{"formula": "HgCd2O3", "sg": "No. 44", "xc": "GAM", "remark": "without LO-TO splitting", "highest optical phonon frequency at Γ [cm-1]": 414}